Simulation summary

CaMg2CdTe3Se (C2/m, No. 12)
functional: sX-LDA
calculated band gap: 0.60 eV

TaW6Al (P4/mmm, No. 123)
functional: EAM (force field)
average volume per atom: 16.5 Å3/atom

Fe3Pt2Co3 (P-4m2, No. 115)
functional: WC
density of states within about 0.2 eV of the Fermi energy: 1.015 states/eV per atom
spin polarization around the Fermi energy: -54.35 %
maximum local spin moment: 2.823 μB

PbSn2ZnS4 (P2/m)
functional: PET-OMat-S (machine-learned potential)
remark: without LO-TO splitting
highest phonon wavenumber at q = 0 (without LO–TO splitting): 242 cm⁻¹

Cr3As (Pm-3n, No. 223)
functional: r2SCAN meta-GGA
average volume per atom: 11.7 Å3/atom

NdBiSbO4Br (I4/mmm, No. 139)
functional: DFT (PBEsol)
density of states within about 0.4 eV of the Fermi energy: 0.612 states/eV per atom
spin polarization around the Fermi energy: 96.84 %
maximum local spin moment: 2.797 μB

ordered Ge0.5Si0.5O2 (Cc, No. 9)
functional: rigid-ion Morse (force field)
remark: doubtful: it relaxed to a cell whose proportions differ from the given one's by over 8%
average volume per atom: 20.6 Å3/atom

TiVB2 (Pmc21, No. 26), under 15 GPa pressure
functional: PET-OMAD-S (machine-learned potential)
average volume per atom: 9.0 Å3/atom